compound & symmetry & case & functional & density of states within about 0.4 eV of the Fermi energy [states/eV per atom] \\
\hline
FeB-type TiSi & #62 & neutral titanium vacancy (V_Ti), 32-atom cell & PBEsol & 0.484 \\
Au6Cu & R-3m & neutral Au interstitial, 28-atom cell & PBE & 0.289 \\